First-principles data

DFT-r2SCAN run on Si3GeSn2 (P3m1) finished: DOS near E_F (about ±0.4 eV) = 0.148 states/eV per atom
DFT-r2SCAN run on Zr2BiNaO6 (C2/m) finished: formation energy per atom = -2.67 eV per atom
DFT (LDA) run on Ni3Pt3Ge4 (Cm) finished: DOS near E_F (about ±0.2 eV) = 0.439 states/eV per atom
DFT-r2SCAN run on Mg2Pt9Ir (P4/mmm) finished: atomic volume = 15.1 Å³ per atom
MS1 run on Ti2TaVN2 (P4mm), -1.5% biaxial strain in the (100) plane finished: DOS near E_F (about ±0.2 eV) = 0.430 states/eV per atom, total energy per atom referenced to zero strain = 6.489 meV per atom, ⟨σ_∥⟩ (tension positive) = -6.171 GPa
MACE-MPA-0 (machine-learned potential) run on Ti3Co2Cu3 (P-62m) finished: VRH shear modulus G = 51.77 GPa, Young's modulus (Voigt–Reuss–Hill average) = 136.8 GPa, elastic stiffness c11 = 212.9 GPa, elastic stiffness c12 = 93.35 GPa, elastic stiffness c13 = 96.97 GPa, elastic stiffness c33 = 160.1 GPa
GW (G0W0@HSE06) run on Li6PO5I (F-43m) finished: calculated band-gap energy = 8.38 eV
OFR2 run on ordered ZrS1.5Se0.5 (Fmm2), at a pressure of 16 GPa finished: DOS near E_F (about ±0.2 eV) = 0.426 states/eV per atom
HSE06+D3 run on fcc Ar finished: calculated band-gap energy = 10.15 eV [measured: band gap 14.2 eV (fcc)]
MACE-MPA-0 (machine-learned potential) run on TiRh3 (Pm-3m), +3.6% biaxial strain in the (110) plane, other dimensions held finished: total energy per atom referenced to zero strain = 55.46 meV per atom, ⟨σ_∥⟩ (tension positive) = 15.60 GPa
HSEsol+SOC run on AlGaCuNi (F-43m) (remark: without LO-TO splitting) finished: highest phonon wavenumber at q = 0 (without LO–TO splitting) = 291 1/cm
DFT-r2SCAN run on ordered Sn0.2Si0.8 (I-4m2), +2% (001) biaxial strain, out-of-plane dimension fixed finished: calculated band-gap energy = 0.39 eV